Computed values

compound & space group & theory & result \\
\hline
rhombohedral Sb₂SeS₂ & R3̄m & r²SCAN+rVV10 & enthalpy of formation -0.23 eV/atom \\
orthorhombic SrCu₂Si(011) & Pmmn & r²SCAN & WF 2.65 eV \\
cubic YMn₂₆Co₂₇ & Pm3̄m & r²SCAN & net magnetization 1.99 Bohr magnetons per atom \\
triclinic LiC₃₂O₄N₂H₃₃(101̄) & P1 & r²SCAN+D4 & E_surf 0.13 J m⁻² \\
orthorhombic Bi₂S₃ & - & vdW-DF-cx & net magnetization 0.00 Bohr magnetons per atom \\
cubic NaPd₆Au & Fm3̄m & r²SCAN & modulus of rigidity (G) 47 GPa; Young's modulus E 126 GPa \\
triclinic Ta₃VSb₁₂O₃₂ & P1 & r²SCAN & high-frequency dielectric constant ε_∞ (r2SCAN) 5.37 \\
orthorhombic Be₃WN₄ & Pmn2₁ & HSE06 & V/N 8.8 Å³ per atom \\
orthorhombic Ta₃W₈N₁₈ & Amm2 & PBEsol & V/N 10.6 Å³ per atom \\
CsBi3O5 & P21/c & r²SCAN & enthalpy of formation -1.36 eV/atom \\
monoclinic Fe₂Co₂Al₇ & C2/m & r²SCAN & density ρ 4.77 g cm⁻³; E_hull (compound itself excluded from the hull) 53 meV/atom; atomization energy per atom 4.29 eV/atom; total DOS at the Fermi energy 0.20 per eV per atom \\
trigonal AlZrNbO₆ & P321 & r²SCAN & net magnetization 0.00 Bohr magnetons per atom \\